Calculated properties

With MACE-MPA-0 (machine-learned potential), we obtain for L12 AlFe₃ (111) (t_film = 6.2 Å) a surface energy γ of 1.95 J/m^2. With SevenNet-0 (machine-learned potential), we obtain for antifluorite dilithium telluride (110) (t_film = 11.5 Å) a surface energy γ of 0.32 J/m^2. Calculations on beta-gallium mononitride (110) (t_film = 8.0 Å) with BLYP (remark: doubtful: it includes the strain energy of another functional's geometry) yield a surface energy γ of 1.52 J/m^2. With WC, we obtain for epsilon-diindium trisulfide (0001) (t_film = 11.6 Å) (remark: doubtful: it includes the strain energy of another functional's geometry) a surface energy γ of 0.16 J/m^2.